| Compound | System | Theory | Remark | Result |
|---|---|---|---|---|
| the gas-phase reaction InH3(CO) → InH3 + CO | - | a collision-limit estimate on ωB97M(2)//PBE0-D3(BJ) | not checked against measurements | log10 of the upper limit to the high-pressure-limit rate constant (s⁻¹) at 200 °C 13.0 |
| Sn atom inserted into amorphous InGaZnO₄ | E_F − E_VBM = E_g/2 | PBEsol on r2SCAN geometries | not checked against measurements; a learned potential made the glass | most stable charge state 4 e |